compound & space group & system & theory & result & experiment \\
\hline
Ca5Cu2Cd & Fmmm & La_Ca defect (9-fold site), 1/20 substitution & DFT (r2SCAN) & lattice constant a 11.20 Å; lattice constant b 11.17 Å; lattice constant c 14.74 Å; mean distance from the doped site to its 9 nearest neighbours 3.413 Å; change in volume per atom 0.389 % & - \\
alpha-polonium & - & (3 1 1) slab, 11.9 Å thin film & DFT (PBEsol) & calculated band gap 0.00 eV & bulk Po (Pm-3m): band gap = 0 eV (metallic, no gap) \\